Calculated properties

We ran DD-PBE0 on HSE06 geometries on Cr on Al's site in wurtzite AlN (space group P63mc) (charge 0, spin 3/2, about Cs symmetry, nucleus: Al with 4 N at 1.88 to 1.90 Å, 3.13 Å from the atom with the most spin, mean of 2 alike) and found that its e²qQ/h of ²⁷Al is 1.48 MHz and its spin-up minus spin-down electron count in the atom's Voronoi cell is 0.011 electrons.